{"compound": "isolated neutral Y–Rh atom pair", "system": "energies in the center-of-mass system, collision at zero impact parameter, lowest state found", "method": "scalar-relativistic ωB97M-V", "remark": "not checked against measurements", "closest-approach distance at 1000 eV [Å]": 0.670, "closest-approach distance at 3000 eV [Å]": 0.475}
{"compound": "[SbF₄(OH)₂]⁻ in aqueous solution", "system": "octahedral, S = 0", "method": "ωB97M-V/SMD//B3LYP-D4 with no outer waters", "intrinsic atomic orbital partial charge on antimony [e]": 2.58, "average intrinsic atomic orbital (IAO) charge per F ligand [e]": -0.64, "IAO group charge averaged over the hydroxide ligands [e]": -0.50, "intrinsic atomic orbital (IAO) charge of the most positive hydrogen [e]": 0.413}
{"compound": "HfO₂(1̄11) (monoclinic, fluorinated surface, 18.3 F/nm²)", "system": "reaction Hf* + 4 F* + Ga(NMe2)3(g) → Hf vacancy + HfF3(NMe2)(g) + GaF(NMe2)2(g) at a top Hf atom (originally bonded to already come out onto the surface, 6.3 Å from its site, and has 6 F), on a reconstructed surface, cell area 1.31 nm²", "method": "rev-vdW-DF2//r2SCAN+rVV10", "remark": "r2SCAN+rVV10 missed its lab check on which materials etch; the surface has many rebuilt forms, and lower ones may exist; the surface is metastable, as it has a lower form", "overall reaction energy per atom removed [eV]": 2.61}
{"compound": "gaseous AuCl(NCMe)", "system": "NCMe: acetonitrile", "method": "PBE0-D3(BJ)", "Au-Cl internuclear separation (center-ligand) [Å]": 2.217, "Au-N internuclear separation (center-ligand) [Å]": 1.959, "IAO net atomic charge on the central gold atom [e]": 0.45, "q_Bader(Au), central atom [e]": 0.41}